Within HSE, the Li_Mg defect in Sn2Mg2As3P (C2) is found to have a transition level ε(0/-) measured from the VBM of 0.04 eV and a transition level ε(0/-) measured down from the CBM of 1.44 eV.

The Sb_Ge defect in MgCu2GeTe4 (I-42m) was studied in r2SCAN+rVV10 with HSE06 band edges, where its transition level ε(+/0) measured from the VBM equals 0.48 eV and its transition level ε(+/0) measured down from the CBM equals 0.40 eV.

N on B's site in BN (F-43m) was studied in HSE, where its transition level ε(2+/+) measured from the VBM equals 1.51 eV, its transition level ε(2+/+) measured down from the CBM equals 4.29 eV, its transition level ε(+/0) measured from the VBM equals 2.84 eV, its transition level ε(+/0) measured down from the CBM equals 2.96 eV, its transition level ε(0/-) measured from the VBM equals 4.84 eV and its transition level ε(0/-) measured down from the CBM equals 0.96 eV.

The V_Ga defect in Al4GaSb5 (Imm2) was studied in r2SCAN+rVV10 with HSE06 band edges (remark: further charges may be stable), where its transition level ε(+/-) measured from the VBM equals 0.20 eV, its transition level ε(+/-) measured down from the CBM equals 1.40 eV, its transition level ε(-/2-) measured from the VBM equals 0.75 eV, its transition level ε(-/2-) measured down from the CBM equals 0.85 eV, its transition level ε(2-/3-) measured from the VBM equals 0.86 eV and its transition level ε(2-/3-) measured down from the CBM equals 0.74 eV.